First-principles data

crystal & space group & functional & remark & energy of mixing from C and Si in the P63/mmc structure [meV/atom] \\
\hline
Si7C & P3m1 & GGA-PBEsol & doubtful: it includes the strain energy of another functional's geometry & 225.6 \\